Simulation summary

monoclinic C14H18Cl3NO2S in P2_1, monoclinic by hybrid DFT (HSE06) → calculated band gap 4.83 eV
tetragonal Li2Ag2TiS4 in I-42m, tetragonal by hybrid DFT (HSE06) → calculated band gap 2.44 eV
monoclinic Rb2AuH3 in C2/c, monoclinic by hybrid DFT (HSE06) → calculated band gap 1.83 eV
monoclinic Pm2Sm3PuN6 in C2/m, monoclinic by hybrid DFT (HSE06) (remark: 4f levels left out) → calculated band gap 0.00 eV